Simulation summary

the Boltzmann equation for a metal (r2SCAN, scaled by Ziman's formula, with PBEsol's spin-orbit correction) gives BaSn$_{2}$Zn$_{2}$ (P4/nmm, tetragonal) a ρ$_{ph}$(77 K) from Ziman's formula (r2SCAN, with any SOC correction) of 5.11 μΩ·cm.
the Boltzmann equation for a metal (r2SCAN, scaled by Ziman's formula, with PBEsol's spin-orbit correction) gives PtS (R-3m) (spin-orbit: if heavy) a ρ$_{ph}$(77 K) from Ziman's formula (r2SCAN, with any SOC correction) of 3.80 μΩ·cm.
the Boltzmann equation for a metal (r2SCAN, scaled by Ziman's formula, with PBEsol's spin-orbit correction) gives HfTi2C3 (Immm) a ρ$_{ph}$(77 K) from Ziman's formula (r2SCAN, with any SOC correction) of 0.75 μΩ·cm.
the Boltzmann equation for a metal (r2SCAN, scaled by Ziman's formula, with PBEsol's spin-orbit correction) predicts that BSbZr$_{2}$ (P6$_{3}$/mmc, hexagonal) (spin-orbit: if heavy) has a ρ$_{ph}$(77 K) from Ziman's formula (r2SCAN, with any SOC correction) of 3.91 μΩ·cm.
the Boltzmann equation for a metal (r2SCAN, scaled by Ziman's formula, with PBEsol's spin-orbit correction) gives Be$_{4}$NaPt$_{5}$ (P4/mmm, tetragonal) a ρ$_{ph}$(77 K) from Ziman's formula (r2SCAN, with any SOC correction) of 1.17 μΩ·cm.
the Boltzmann equation for a metal (r2SCAN, scaled by Ziman's formula, with PBEsol's spin-orbit correction) gives Zr4TlC3 (P63/mmc) a ρ$_{ph}$(77 K) from Ziman's formula (r2SCAN, with any SOC correction) of 3.83 μΩ·cm.
the Boltzmann equation for a metal (r2SCAN, scaled by Ziman's formula, with PBEsol's spin-orbit correction) predicts that Hf$_{5}$Sc (P-62m, hexagonal) has a ρ$_{ph}$(77 K) from Ziman's formula (r2SCAN, with any SOC correction) of 7.29 μΩ·cm.
the Boltzmann equation for a metal (r2SCAN, scaled by Ziman's formula, with PBEsol's spin-orbit correction) gives C$_{3}$Nb$_{2}$Ta$_{2}$ (R-3m, rhombohedral) (spin-orbit: if heavy) a ρ$_{ph}$(77 K) from Ziman's formula (r2SCAN, with any SOC correction) of 3.06 μΩ·cm.
the Boltzmann equation for a metal (r2SCAN, scaled by Ziman's formula, with PBEsol's spin-orbit correction) predicts that MnP-type GePt (Pnma, orthorhombic) (spin-orbit: if heavy) has a ρ$_{ph}$(77 K) from Ziman's formula (r2SCAN, with any SOC correction) of 5.61 μΩ·cm.
the Boltzmann equation for a metal (r2SCAN, scaled by Ziman's formula, with PBEsol's spin-orbit correction) predicts that C$_{3}$Ga$_{2}$Ta$_{5}$ (R-3m, rhombohedral) has a ρ$_{ph}$(77 K) from Ziman's formula (r2SCAN, with any SOC correction) of 5.24 μΩ·cm.
the Boltzmann equation for a metal (r2SCAN, scaled by Ziman's formula, with PBEsol's spin-orbit correction) predicts that HfOs (Pm-3m) has a ρ$_{ph}$(77 K) from Ziman's formula (r2SCAN, with any SOC correction) of 0.69 μΩ·cm.
the Boltzmann equation for a metal (r2SCAN, scaled by Ziman's formula, with PBEsol's spin-orbit correction) gives Hf$_{6}$NiSb$_{2}$ (P-62m, hexagonal) a ρ$_{ph}$(77 K) from Ziman's formula (r2SCAN, with any SOC correction) of 8.72 μΩ·cm.
the Boltzmann equation for a metal (r2SCAN, scaled by Ziman's formula, with PBEsol's spin-orbit correction) predicts that C$_{4}$Ta$_{3}$Ti (I4/mmm, tetragonal) (spin-orbit: if heavy) has a ρ$_{ph}$(77 K) from Ziman's formula (r2SCAN, with any SOC correction) of 2.32 μΩ·cm.
the Boltzmann equation for a metal (r2SCAN, scaled by Ziman's formula, with PBEsol's spin-orbit correction) gives CTaTi$_{3}$ (C2/m, monoclinic) a ρ$_{ph}$(77 K) from Ziman's formula (r2SCAN, with any SOC correction) of 24.61 μΩ·cm.
the Boltzmann equation for a metal (r2SCAN, scaled by Ziman's formula, with PBEsol's spin-orbit correction) predicts that rock salt BiSc has a ρ$_{ph}$(77 K) from Ziman's formula (r2SCAN, with any SOC correction) of 3.86 μΩ·cm.
the Boltzmann equation for a metal (r2SCAN, scaled by Ziman's formula, with PBEsol's spin-orbit correction) predicts that Ge$_{4}$Hf$_{3}$Pd$_{4}$ (Immm, orthorhombic) has a ρ$_{ph}$(77 K) from Ziman's formula (r2SCAN, with any SOC correction) of 12.86 μΩ·cm.
the Boltzmann equation for a metal (r2SCAN, scaled by Ziman's formula, with PBEsol's spin-orbit correction) predicts that La$_{4}$Sb$_{5}$Th (I4/m, tetragonal) has a ρ$_{ph}$(77 K) from Ziman's formula (r2SCAN, with any SOC correction) of 5.45 μΩ·cm.
the Boltzmann equation for a metal (r2SCAN, scaled by Ziman's formula, with PBEsol's spin-orbit correction) gives Sc2Mg2Hf (I4/mmm) a ρ$_{ph}$(77 K) from Ziman's formula (r2SCAN, with any SOC correction) of 6.41 μΩ·cm.
the Boltzmann equation for a metal (r2SCAN, scaled by Ziman's formula, with PBEsol's spin-orbit correction) gives rock salt NTh a ρ$_{ph}$(77 K) from Ziman's formula (r2SCAN, with any SOC correction) of 2.69 μΩ·cm.
the Boltzmann equation for a metal (r2SCAN, scaled by Ziman's formula, with PBEsol's spin-orbit correction) predicts that AuCdIn (F-43m, cubic) has a ρ$_{ph}$(77 K) from Ziman's formula (r2SCAN, with any SOC correction) of 1.40 μΩ·cm.
the Boltzmann equation for a metal (r2SCAN, scaled by Ziman's formula, with PBEsol's spin-orbit correction) predicts that Hf$_{6}$N$_{8}$Sc (Fm-3m, cubic) has a ρ$_{ph}$(77 K) from Ziman's formula (r2SCAN, with any SOC correction) of 1.74 μΩ·cm.
the Boltzmann equation for a metal (r2SCAN, scaled by Ziman's formula, with PBEsol's spin-orbit correction) predicts that GeHf$_{2}$ (I4/mcm, tetragonal) has a ρ$_{ph}$(77 K) from Ziman's formula (r2SCAN, with any SOC correction) of 4.22 μΩ·cm.
the Boltzmann equation for a metal (r2SCAN, scaled by Ziman's formula, with PBEsol's spin-orbit correction) gives CdHf$_{2}$ (I4/mmm, tetragonal) a ρ$_{ph}$(77 K) from Ziman's formula (r2SCAN, with any SOC correction) of 7.68 μΩ·cm.
the Boltzmann equation for a metal (r2SCAN, scaled by Ziman's formula, with PBEsol's spin-orbit correction) gives LaHgAl (C2/m) a ρ$_{ph}$(77 K) from Ziman's formula (r2SCAN, with any SOC correction) of 12.09 μΩ·cm.